Calculated properties

We ran r2SCAN+rVV10 on GeS3 (space group C2) and found that its calculated E_gap is 2.23 eV. Measurements on GeS3 (amorphous) find an optical gap of 2.73 eV.

We ran DFT-r2SCAN on V6Sr5O18 (space group Pc) and found that its maximum magnetic moment on an individual atom is 1.06 μB, its magnetic polarization J is 0.00 T and its energy by which FM order is favored over the best competing order is -9 meV per magnetic atom.

We ran DFT-r2SCAN on cubic perovskite CrSrO3 (space group Pm-3m) and found that its ρ_calc is 5.63 g/cm³, its decomposition energy ΔE_d (compound minus competing phases) is 23 meV per atom, its cohesive energy is 5.44 eV per atom and its N(E_F) is 0.45 per eV per atom.

When CdPd9Ni2Te2 (space group P4/mmm) is calculated with DFT-r2SCAN, the volume per atom is 16.7 Å3/atom.

We ran DFT-r2SCAN on RuSi3 (space group P-1) and found that its magnetization M is 0.00 μB/atom.

When the Ta3LiN4 (2 1 1) surface (space group Pmma) is calculated with DFT-r2SCAN, the specific surface energy is 2.21 J/m2.

We ran DFT-HSE06 on BeLu2O4 (space group I-42d) and found that its calculated E_gap is 5.66 eV.

We ran r2SCAN0 on CsPO3 (space group P-42_1c) and found that its calculated E_gap is 7.58 eV.

When RuScAu2O6 (space group Pc) is calculated with DFT-r2SCAN, the heat of formation is -1.35 eV per atom.

When VNb2Mg2O8 (space group C2/c) is calculated with r2SCAN+U, the calculated E_gap is 1.22 eV.

When Mn3LiTe4 (space group Pm-3m) is calculated with DFT-r2SCAN, the maximum magnetic moment on an individual atom is 4.46 μB, the magnetic polarization J is 0.84 T, the absolute spin polarisation at the Fermi level is 100 % and the energy by which FM order is favored over the best competing order is 12 meV per magnetic atom.

When inverse spinel Al2MgO4 (space group P4_122) (no spin) is calculated with DFT-HSE06, the calculated E_gap is 7.09 eV.

We ran PBEsol+DMFT at 600 K with a fixed double counting on Ga6CrTi11 (space group P-62m) (double counting: fixed, bands: pbesol, kelvin: 600) and found that its proportion of states on the magnetic ions at the poorer edge of the DMFT band gap, defined as 0 if the gap is absent or set by a broad band is 0.00 %.

When Fe6MoTi2 (space group P-3m1) is calculated with DFT-r2SCAN, the heat of formation is -0.04 eV per atom.

We ran DFT-r2SCAN on HfAsN3 (space group C2/m) and found that its ρ_calc is 8.12 g/cm³ and its cohesive energy is 5.34 eV per atom.

We ran DFT-r2SCAN on Co2FeLu3C3 (space group P-4m2) and found that its ρ_calc is 9.38 g/cm³, its decomposition energy ΔE_d (compound minus competing phases) is 42 meV per atom, its cohesive energy is 5.91 eV per atom and its N(E_F) is 0.38 per eV per atom.